Calculations on [FeF(H$_{2}$O)$_{5}$]⁺ in aqueous solution (high-spin octahedral, S = 2) with B3LYP-D4/C-PCM with 12 explicit outer waters yield a d$_{avg}$(Fe–F) of 2.030 angstrom, a ⟨r(Fe–OH2)⟩ of 2.181 angstrom, a hydrogen-bond number N$_{HB}$ (donor: solute, acceptor: outer waters) of 10 and a H-bond count with outer waters (solute as acceptor) of 6.